With rVV10+SOC, we obtain for V2ZrS4Se2 (P-3m1) (-2.25% biaxial strain in the (0001) plane, other dimensions held) a total magnetic moment per atom of 0.2 Bohr magnetons per atom.